We ran r²SCAN+rVV10 on La4SiBiTe2 in P2/m and found that its unscreened Drude plasma energy is 3.02 eV, its smallest principal Drude plasma energy ħω_p is 2.95 eV, its first (lowest) plasmon energy is 0.82 eV, its transparency window width above the plasmon energy is 0.14 eV, its percentage of solar radiation absorbed by an opaque slab is 65 % and its visible transmittance T_vis at a film thickness of 10 nm is 45 %.
We ran r2SCAN meta-GGA on tetragonal lanthanum cobalt nickel carbide (La2CoNiC) in P4/mmm and found that its unscreened Drude plasma energy is 3.11 eV, its smallest principal Drude plasma energy ħω_p is 2.78 eV, its first (lowest) plasmon energy is 9.59 eV, its Q_LSP (−ε′/ε″) at 633 nm is 0.14, its percentage of solar radiation absorbed by an opaque slab is 45 % and its visible transmittance T_vis at a film thickness of 10 nm is 26 %.
We ran r²SCAN+U on orthorhombic chromium zirconium tantalum oxide (Cr2ZrTaO8) in Cmmm and found that its unscreened Drude plasma energy is 1.62 eV, its smallest principal Drude plasma energy ħω_p is 1.50 eV, its first (lowest) plasmon energy is 0.80 eV, its onset of interband transitions is 0.54 eV, its transparency window width above the plasmon energy is 0.00 eV and its percentage of solar radiation absorbed by an opaque slab is 84 %.
When orthorhombic ordered Hf0.5Zr2.5Al in Pbam is calculated with r2SCAN meta-GGA, the unscreened Drude plasma energy is 3.44 eV, the first (lowest) plasmon energy is 16.28 eV, the percentage of solar radiation absorbed by an opaque slab is 38 %, the visible transmittance T_vis at a film thickness of 10 nm is 18 %, the hyperbolic bandwidth is 0.00 eV and the interband ε2 averaged over 800–2500 nm is 50.
We ran r2SCAN meta-GGA on hexagonal YAuGa intermetallic in P63/mmc and found that its unscreened Drude plasma energy is 5.34 eV, its smallest principal Drude plasma energy ħω_p is 4.41 eV, its first (lowest) plasmon energy is 12.74 eV, its Q_LSP (−ε′/ε″) at 633 nm is 0.24, its percentage of solar radiation absorbed by an opaque slab is 42 % and its visible transmittance T_vis at a film thickness of 10 nm is 36 %.
We ran r2SCAN meta-GGA on tetragonal Sn2SbO6 in P42/mnm and found that its unscreened Drude plasma energy is 2.66 eV, its smallest principal Drude plasma energy ħω_p is 2.45 eV, its first (lowest) plasmon energy is 1.30 eV, its transparency window width above the plasmon energy is 0.33 eV, its percentage of solar radiation absorbed by an opaque slab is 74 % and its visible transmittance T_vis at a film thickness of 10 nm is 79 %.
We ran r2SCAN meta-GGA on rhombohedral ScPd2Zn9 intermetallic in R-3m and found that its unscreened Drude plasma energy is 3.38 eV, its smallest principal Drude plasma energy ħω_p is 2.63 eV, its first (lowest) plasmon energy is 13.04 eV, its Q_LSP (−ε′/ε″) at 633 nm is 0.08, its percentage of solar radiation absorbed by an opaque slab is 38 % and its visible transmittance T_vis at a film thickness of 10 nm is 20 %.
When Ti3Mn in P4/mmm is calculated with r2SCAN meta-GGA, the unscreened Drude plasma energy is 3.48 eV, the smallest principal Drude plasma energy ħω_p is 2.60 eV, the first (lowest) plasmon energy is 9.63 eV, the percentage of solar radiation absorbed by an opaque slab is 42 %, the visible transmittance T_vis at a film thickness of 10 nm is 17 % and the hyperbolic bandwidth is 0.00 eV.
We ran r2SCAN meta-GGA on tetragonal TaV5W4 intermetallic in P4/mmm and found that its unscreened Drude plasma energy is 6.50 eV, its smallest principal Drude plasma energy ħω_p is 5.32 eV, its first (lowest) plasmon energy is 16.33 eV, its percentage of solar radiation absorbed by an opaque slab is 36 %, its visible transmittance T_vis at a film thickness of 10 nm is 18 % and its hyperbolic bandwidth is 0.00 eV.
When hexagonal YZnIn intermetallic in P63mc is calculated with r2SCAN meta-GGA, the unscreened Drude plasma energy is 2.36 eV, the smallest principal Drude plasma energy ħω_p is 1.52 eV, the first (lowest) plasmon energy is 12.85 eV, the Q_LSP (−ε′/ε″) at 633 nm is 0.20, the percentage of solar radiation absorbed by an opaque slab is 45 % and the visible transmittance T_vis at a film thickness of 10 nm is 27 %.
We ran r2SCAN meta-GGA on cubic AgZn2 intermetallic in Fd-3m and found that its unscreened Drude plasma energy is 6.32 eV, its first (lowest) plasmon energy is 9.96 eV, its Q_LSP (−ε′/ε″) at 633 nm is 0.25, its percentage of solar radiation absorbed by an opaque slab is 31 %, its visible transmittance T_vis at a film thickness of 10 nm is 14 % and its interband ε2 averaged over 800–2500 nm is 36.
When BaMgAu4Ga2 in R-3m is calculated with r2SCAN meta-GGA, the unscreened Drude plasma energy is 5.54 eV, the smallest principal Drude plasma energy ħω_p is 2.61 eV, the first (lowest) plasmon energy is 10.20 eV, the Q_LSP (−ε′/ε″) at 633 nm is 0.42, the percentage of solar radiation absorbed by an opaque slab is 30 % and the visible transmittance T_vis at a film thickness of 10 nm is 25 %.